Computed values

* tetragonal Pt₃Ni₄Ti (I4/mmm): r2SCAN meta-GGA free-carrier plasma frequency 3.50 eV, Fermi-surface rms average of v_F 3.04 ×10⁵ m/s, ρ_0 × λ 14.9 ×10⁻¹⁶ Ω m², lowest free-carrier plasma energy 2.56 eV, ω_p,max 3.89 eV, product of bulk resistivity and mean free path (ρ_0λ) along the optimal axis 12.8 ×10⁻¹⁶ Ω m²
* ScIr5Ga4 (P4/mmm): r2SCAN meta-GGA free-carrier plasma frequency 4.96 eV, Fermi-surface rms average of v_F 7.41 ×10⁵ m/s, ρ_0 × λ 16.5 ×10⁻¹⁶ Ω m², lowest free-carrier plasma energy 4.45 eV, ω_p,max 5.20 eV, product of bulk resistivity and mean free path (ρ_0λ) along the optimal axis 15.3 ×10⁻¹⁶ Ω m²
* tetragonal Mg₄La (I4/m): r2SCAN meta-GGA free-carrier plasma frequency 3.08 eV, Fermi-surface rms average of v_F 4.46 ×10⁵ m/s, ρ_0 × λ 25.3 ×10⁻¹⁶ Ω m², lowest free-carrier plasma energy 2.94 eV, ω_p,max 3.36 eV, product of bulk resistivity and mean free path (ρ_0λ) along the optimal axis 22.4 ×10⁻¹⁶ Ω m²
* Ta4Nb2Fe7 (R-3m): r2SCAN meta-GGA free-carrier plasma frequency 2.23 eV, Fermi-surface rms average of v_F 1.89 ×10⁵ m/s, ρ_0 × λ 20.5 ×10⁻¹⁶ Ω m², lowest free-carrier plasma energy 1.44 eV, ω_p,max 2.53 eV, product of bulk resistivity and mean free path (ρ_0λ) along the optimal axis 16.1 ×10⁻¹⁶ Ω m²
* orthorhombic AlLa₁₂Si₅ (Immm): r2SCAN meta-GGA free-carrier plasma frequency 1.45 eV, Fermi-surface rms average of v_F 1.79 ×10⁵ m/s, ρ_0 × λ 45.6 ×10⁻¹⁶ Ω m², lowest free-carrier plasma energy 1.32 eV, ω_p,max 1.55 eV, product of bulk resistivity and mean free path (ρ_0λ) along the optimal axis 40.5 ×10⁻¹⁶ Ω m²
* tetragonal Ir₅Sc₂GeSi₂ (P4/mbm): r2SCAN meta-GGA free-carrier plasma frequency 4.62 eV, Fermi-surface rms average of v_F 6.47 ×10⁵ m/s, ρ_0 × λ 16.2 ×10⁻¹⁶ Ω m², lowest free-carrier plasma energy 2.18 eV, ω_p,max 7.38 eV, product of bulk resistivity and mean free path (ρ_0λ) along the optimal axis 6.55 ×10⁻¹⁶ Ω m²
* monoclinic RuNiSi₂ (P2₁): r2SCAN meta-GGA free-carrier plasma frequency 1.01 eV, Fermi-surface rms average of v_F 2.16 ×10⁵ m/s, ρ_0 × λ 115 ×10⁻¹⁶ Ω m², lowest free-carrier plasma energy 0.66 eV, ω_p,max 1.48 eV, product of bulk resistivity and mean free path (ρ_0λ) along the optimal axis 61.1 ×10⁻¹⁶ Ω m²
* rhombohedral Bi₂Sn₂Ca (R3̄m): r2SCAN+rVV10 free-carrier plasma frequency 1.20 eV, Fermi-surface rms average of v_F 5.11 ×10⁵ m/s, ρ_0 × λ 185 ×10⁻¹⁶ Ω m², lowest free-carrier plasma energy 0.88 eV, ω_p,max 1.33 eV, product of bulk resistivity and mean free path (ρ_0λ) along the optimal axis 160 ×10⁻¹⁶ Ω m²